Calculated properties

Formula, Symmetry, System, Method, Energy of formation [eV per atom]
delafossite CuAlO2, R-3m, -, r2SCANh, -2.33
ScSiSe3, R-3, -, r2SCAN+rVV10, -1.22
ZnBe₁₃S₁₅, "P3m1, No. 156", -, r2SCAN meta-GGA, -1.10
Li2Zr3N4, P63mc, no spin, r2SCAN meta-GGA, -1.51
La₂NiTiO₆, "P1̄, No. 2", -, r2SCAN+U, -3.23
ScZr4B4C3, P-3m1, -, r2SCAN meta-GGA, -0.96
BaCdS₂, "R3̄m, No. 166", -, HSE06+D3, -1.51
SrCaNi₂H₆, "P4/mmm, No. 123", -, r2SCAN meta-GGA, -0.49
AcGaO3, Pm-3m, -, r2SCAN meta-GGA, -2.96
TiVTc₂, "P4/mmm, No. 123", -, r2SCAN meta-GGA, -0.50
RbSbO2, C2/c, -, r2SCAN+rVV10, -1.68
La₄Re₆O₁₉, "I23, No. 197", -, r2SCAN meta-GGA, -2.47
Hg2GaTe3I, Cm, -, r2SCAN+rVV10, -0.28
Ta₃B₂S₃, "P3m1, No. 156", -, r2SCAN meta-GGA, -1.00
ScGaNb2O8, Cm, -, r2SCAN meta-GGA, -2.94
CdZn₃Sb₈, "P2₁, No. 4", -, r2SCAN+rVV10, -0.03
3R β-CuSCN, -, -, HSE06 hybrid DFT, 0.13
SrMn2Bi2, P-3m1, -, HSE06 hybrid DFT, -0.55
Pb₄MgSeS₄, "I4/m, No. 87", -, r2SCAN meta-GGA, -0.82
Hg₃SnF₆, "C2/m, No. 12", -, B3LYP, -1.84
Ba₆Ag₂Zn, "Fmmm, No. 69", -, r2SCAN+rVV10, -0.15
KLi₂Al₃AsP₃, "Imm2, No. 44", -, r2SCAN+rVV10, -0.70
TiRhPt6BeSi, Cmmm, -, r2SCAN meta-GGA, -0.76
Cs₂Hg₃Se₄, "Ibam, No. 72", -, r2SCAN+rVV10, -0.75